First-principles data

## ordered K$_{0.5}$Na$_{0.5}$Se [No. 194]
derived from HSE06 under pressure (with r²SCAN+rVV10's cells and pressures) results
size of the slope of the HSE06 band gap with the logarithm of the volume: 0.15 eV